Calculated properties

- H2PO4⁻ attack on cluster-modeled low-k organosilicate (Si(CH3)2(OH)-OSi(OH)3) in water with Si-O bond rupture, 3 further explicit waters, etchant at 1 mol/L, associative path: LC-ωPBE-D3(BJ)/SMD//B3LYP-D4 (remark: this method missed its lab check; in ωB97M-V/SMD it lies below a neighboring minimum, so is no barrier from that side) ΔG‡(TS1) vs. separated reactants (Si–O formation + H transfer, 25 °C) 80.4 kJ mol⁻¹
- Si-H bond of Si(SiH3)2(OH)-H, a model cluster for silicon, oxidized by aqueous peroxyacetic acid in the presence of HF, 3 further explicit waters, etchant at 1 mol/L, its parts already together, multistep oxidation: PBE0-D3(BJ)/SMD//B3LYP-D4 (remark: this method missed its lab check; in ωB97M-V/SMD it lies below a neighboring minimum, so is no barrier from that side) ΔG‡(TS1) vs. separated reactants (Si–O formation + H transfer, 25 °C) 54.2 kJ mol⁻¹
- the aqueous oxidation of the Si-Si bond of SiF3-SiH2SiH3 (a cluster model of silicon) by HO2⁻, 3 further explicit waters, etchant at 1 mol/L, multistep oxidation: r²SCAN-D4/SMD//B3LYP-D4 (remark: this method missed its lab check; no saddle was found, so a constrained structure stands in for it) ΔG‡(TS1) vs. separated reactants (Si–O formation + H transfer, 25 °C) 17.6 kJ mol⁻¹
- the aqueous cleavage of the Si-O bond of Si(OH)3-OTi(OH)3 (a cluster model of a silicate of Ti) by OH⁻, 3 further explicit waters, etchant at 1 mol/L, associative path: LC-ωPBE-D3(BJ)/SMD//B3LYP-D4 (remark: this method missed its lab check; includes the metal's uptake of water; the metal may hold too few waters; forms with a further bridge, which can be much lower, were left out) ΔG‡(TS1) vs. separated reactants (Si–O formation + H transfer, 25 °C) 10.4 kJ mol⁻¹
- Cd(OH)(H2O)2-TeH + Br2 reaction in water (Cd–Te bond oxidation, cluster model of CdTe), 3 further explicit waters, etchant at 1 mol/L, multistep oxidation: r²SCAN-D4/SMD//B3LYP-D4 (remark: this method missed its lab check; no saddle was found, so a constrained structure stands in for it; a structure keeps a stray imaginary mode; includes the metal's uptake of water; the metal may hold too few waters) free energy of the Te–Br bond-forming transition state TS1 relative to the isolated reactants at 25 °C 5.9 kJ mol⁻¹, free-energy change at 25 °C on going from the isolated reactants to the third transition state (formation of the Te-Br bond) -123.1 kJ mol⁻¹
- oxidation of the Si-Si linkage in Si(SiH3)F2-SiH3 (a molecular model of silicon) in aqueous media with H2O2 as the oxidant, 6 further explicit waters, etchant at 1 mol/L, multistep oxidation: ωB97M-V/SMD//B3LYP-D4 (remark: this method missed its lab check; in ωB97M-V/SMD it lies below a neighboring minimum, so is no barrier from that side) ΔG‡(TS1) vs. separated reactants (Si–O formation + H transfer, 25 °C) 27.9 kJ mol⁻¹
- Sn-O bond breaking by F⁻(aq) in SnO2 modeled as a Sn(OH)3-OSn(OH)3 cluster, 6 further explicit waters, etchant at 1 mol/L, a path on which the metal first binds the new group: ωB97M-V/C-PCM//B3LYP-D4 (remark: this method missed its lab check; includes the metal's uptake of water; the metal may hold too few waters; forms with a further bridge, which can be much lower, were left out) free energy of the Sn–F bond-forming transition state TS1 relative to the isolated reactants at 25 °C -101.9 kJ mol⁻¹, Gibbs free energy of the intermediate (bond intact, new non-water ligand on the metal) relative to the separated reactants at 25 °C -166.3 kJ mol⁻¹, G_rel of the product complex (25 °C, reference: infinitely separated reactants) -150.2 kJ mol⁻¹
- aqueous Si-O scission with HF as the etching species (SiF3-OSiH3 cluster for SiO2), 6 further explicit waters, etchant at 1 mol/L, associative path: LC-ωPBE-D3(BJ)/SMD//B3LYP-D4 (remark: this method missed its lab check; no saddle was found, so a constrained structure stands in for it) free energy of the Si–F bond-forming transition state TS1 relative to the isolated reactants at 25 °C 34.1 kJ mol⁻¹
- aqueous reaction of H3PO4 with Si(NHSiH3)2(NH2)–NH2 (a molecular model of silicon nitride) to cleave the Si–N linkage, 3 further explicit waters, etchant at 1 mol/L, associative path: ωB97M-V/C-PCM//B3LYP-D4 (remark: this method missed its lab check; no saddle was found, so a constrained structure stands in for it) free energy of the Si–O bond-forming transition state TS1 relative to the isolated reactants at 25 °C 15.4 kJ mol⁻¹
- neutral aqueous hydrolysis of Si(OH)3-F at the Si–F bond, 1 further explicit water, in pure water, associative path: ωB97M-V/C-PCM//B3LYP-D4 (remark: this method missed its lab check; in ωB97M-V/SMD it lies below a neighboring minimum, so is no barrier from that side) free energy of the Si–O bond-forming transition state TS1 relative to the isolated reactants at 25 °C 35.9 kJ mol⁻¹
- Si-Sn bond breaking by F⁻(aq) in SiGeSn modeled as a SiH2(OH)-SnH3 cluster, 3 further explicit waters, etchant at 1 mol/L, associative path: LC-ωPBE-D3(BJ)/SMD//B3LYP-D4 (remark: this method missed its lab check; no saddle was found, so a constrained structure stands in for it) free energy of the Si–F bond-forming transition state TS1 relative to the isolated reactants at 25 °C 42.2 kJ mol⁻¹
- neutral Si–Ge bond hydrolysis in Si(GeH3)(OH)2–GeH3 (SiGe cluster model) in water, 3 further explicit waters, in pure water, associative path: ωB97M-V/C-PCM//B3LYP-D4 (remark: this method missed its lab check) free energy of the Si–O bond-forming transition state TS1 relative to the isolated reactants at 25 °C 58.4 kJ mol⁻¹, free energy of intermediate 1 (adduct) at 25 °C with respect to the separated reactants 54.6 kJ mol⁻¹, ΔG(TS2, Si–Ge cleavage + H transfer) vs. separated reactants at 25 °C 77.4 kJ mol⁻¹
- aqueous-phase reaction of H2O with Si(OH)3-SiH2SiH3 (Si cluster model) that breaks the Si-Si bond, 3 further explicit waters, in pure water, associative path: r²SCAN-D4/SMD//B3LYP-D4 (remark: this method missed its lab check; in ωB97M-V/SMD it lies below a neighboring minimum, so is no barrier from that side) free energy of the Si–O bond-forming transition state TS1 relative to the isolated reactants at 25 °C 50.6 kJ mol⁻¹
- aqueous cleavage of the Si-N bond of Si(OSiH3)3-NHSiH3 (a cluster model of silicon oxynitride) by HO2⁻ (keeping its O-O bond), 3 further explicit waters, etchant at 1 mol/L, associative path: r²SCAN-D4/SMD//B3LYP-D4 (remark: this method missed its lab check) free energy of the Si–O bond-forming transition state TS1 relative to the isolated reactants at 25 °C 25.9 kJ mol⁻¹, free energy of intermediate 1 (adduct) at 25 °C with respect to the separated reactants 2.0 kJ mol⁻¹, Gibbs free energy of the second intermediate (adduct) relative to the separated reactants at 25 °C 23.0 kJ mol⁻¹, G_rel of the product complex (25 °C, reference: infinitely separated reactants) -18.2 kJ mol⁻¹
- Ge–Si bond oxidation by aqueous H2O2/HF in the GeH3-SiH3 cluster model of SiGe, 3 further explicit waters, etchant at 1 mol/L, its parts already together, multistep oxidation: r²SCAN-D4/SMD//B3LYP-D4 (remark: this method missed its lab check; no saddle was found, so a constrained structure stands in for it; in ωB97M-V/SMD it lies below a neighboring minimum, so is no barrier from that side) free energy of the Si–O bond-forming transition state TS1 relative to the isolated reactants at 25 °C 94.1 kJ mol⁻¹
- HF-mediated Ge–O cleavage of GeF3-OSiH3 in water (cluster model for the oxide of SiGe), 3 further explicit waters, etchant at 1 mol/L, associative path: LC-ωPBE-D3(BJ)/SMD//B3LYP-D4 (remark: this method missed its lab check; no saddle was found, so a constrained structure stands in for it) Gibbs free energy of the first transition state (Ge-F bond formation and 2 H transfers) relative to the separated reactants at 25 °C 31.7 kJ mol⁻¹
- the aqueous cleavage of the Si-Si bond of SiF3-Si(SiH3)(GeH3)2 (a cluster model of SiGe) by HF, 3 further explicit waters, etchant at 1 mol/L, associative path: PBE0-D3(BJ)/SMD//B3LYP-D4 (remark: this method missed its lab check; in ωB97M-V/SMD it lies below a neighboring minimum, so is no barrier from that side) ΔG‡(TS1) vs. separated reactants (Si–F formation + H transfer, 25 °C) 31.5 kJ mol⁻¹
- the aqueous cleavage of the Si-H bond of Si(SiH3)2F-H (a cluster model of silicon) by acid hydrolysis with H3O⁺, 3 further explicit waters, etchant at 1 mol/L, associative path: PBE0-D3(BJ)/SMD//B3LYP-D4 (remark: this method missed its lab check; no saddle was found, so a constrained structure stands in for it; probably too high, as the hydronium must stay beside the bond) free energy of the Si–O bond-forming transition state TS1 relative to the isolated reactants at 25 °C 75.9 kJ mol⁻¹
- reaction of the HF2⁻ anion with GeH2F–SiH3 (model compound for SiGe) that cleaves the Ge–Si linkage in water, 3 further explicit waters, etchant at 1 mol/L, associative path: ωB97M-V/C-PCM//B3LYP-D4 (remark: this method missed its lab check; no saddle was found, so a constrained structure stands in for it) ΔG‡(TS1) vs. separated reactants (Ge–F formation + H transfer, 25 °C) 35.8 kJ mol⁻¹, Gibbs free energy change ΔG on going from the separated reactants to the second TS (Ge–Si scission) at 25 °C 156.6 kJ mol⁻¹